DFT results

We ran r2SCAN+rVV10 on a C atom (bonded to 3 H and C; one of 2 alike) of intact adsorbed ZnEt2 on ZrO₂(1̄11) (monoclinic, hydroxylated, bridging OH at 4.5 nm⁻²) (at a coverage of 0.75/nm²) (remark: a bond of the surface opens) and found that its distance from C to its nearest bonded H neighbour is 1.09 Å, its maximum bond distance r_max(C–H) is 1.10 Å, its carbon–carbon bond length is 1.53 Å and its height h above the top non-H atom of the adsorbate-free slab is 2.2 Å.
We ran r2SCAN+rVV10 on a C atom (bonded to 3 H and N; C-N 1.45 Å; one of 7 alike) of intact adsorbed Zr(NMe2)4 on pristine (1̄11) facet of m-HfO₂ (at a coverage of 0.76/nm²) and found that its distance from C to its nearest bonded H neighbour is 1.09 Å, its maximum bond distance r_max(C–H) is 1.10 Å and its height h above the top non-H atom of the adsorbate-free slab is 4.1 Å.
We ran r2SCAN+rVV10 on a C atom (bonded to 3 H and In; one of 3 alike) of intact adsorbed InMe3 on TiO₂(001) (anatase, hydroxylated, terminal OH at 4.7 nm⁻²) (at a coverage of 0.78/nm²) (remark: the real surface's full reconstruction is left out) and found that its distance from C to its nearest bonded H neighbour is 1.09 Å, its maximum bond distance r_max(C–H) is 1.10 Å, its carbon–indium bond length is 2.19 Å and its height h above the top non-H atom of the adsorbate-free slab is 2.7 Å.
When a C atom (bonded to 3 H and N; one of 4 alike) of intact adsorbed SiH2(NMe2)2 on bare Cu(111) (coverage 1.14 per nm²) is calculated with r2SCAN+rVV10, the distance from C to its nearest bonded H neighbour is 1.09 Å, the maximum bond distance r_max(C–H) is 1.10 Å, the carbon–nitrogen bond length is 1.45 Å and the height h above the top non-H atom of the adsorbate-free slab is 3.6 Å.
We ran r2SCAN+rVV10 on a C atom (in a molecule with no bond to the surface; bonded to 2 H, C and Si) of intact adsorbed (3-aminopropyl)triethoxysilane on hydroxylated α-Al₂O₃(0001) surface with 15.3 bridging OH groups per nm² (at a coverage of 0.73/nm²) and found that its distance from C to its nearest bonded H neighbour is 1.09 Å, its maximum bond distance r_max(C–H) is 1.10 Å, its carbon–carbon bond length is 1.54 Å, its carbon–silicon bond length is 1.85 Å and its height h above the top non-H atom of the adsorbate-free slab is 3.1 Å.
We ran r2SCAN+rVV10 on a C atom (in a molecule with no bond to the surface; bonded to 2 H, C and Ru; one of 2 alike) of intact adsorbed (2,4-dimethylpentadienyl)(ethylcyclopentadienyl)ruthenium on β-Si3N4(0001) with 6.0 NH2 and 6.0 NH per nm² (coverage 0.67 per nm²) and found that its distance from C to its nearest bonded H neighbour is 1.08 Å, its maximum bond distance r_max(C–H) is 1.09 Å, its carbon–carbon bond length is 1.43 Å, its carbon–ruthenium bond length is 2.17 Å and its height h above the top non-H atom of the adsorbate-free slab is 3.1 Å.